trigonal La7RhTi7NbSb8O48 (P3) by r2SCAN meta-GGA -> shear modulus 33 GPa, Young's modulus 90 GPa
trigonal ordered Ba0.5Ca0.5Ir2 (P-3m1) by r2SCAN meta-GGA -> computed band gap 0.00 eV
trigonal CsPa3O2N4(0001) surface (P-3m1) by r2SCAN+rVV10 -> surface energy 0.58 J/m2
Cs4Au3 (R-3m), (0001) surface by r2SCAN+rVV10 -> work function 2.23 eV